Q: What does GAM give for In2Ga3As2Sb3 (R3m) (under biaxial strain of +1% in the (10-10) plane)?
A: The volume is 32 Å³/atom.

Task: estimate the r2SCAN result for MoSi2C3 (I-4m2).
Answer: volume 11 Å³/atom

Q: What does LDA give for TiAu4 (I4/m) (under biaxial strain of +2.4% in the (110) plane)?
A: The volume is 17 Å³/atom.

Q: What does GFN1-xTB (tight binding) give for GaAl3BAs5 (R3m) (under biaxial strain of +1.5% in the (0001) plane)?
A: The volume is 21 Å³/atom.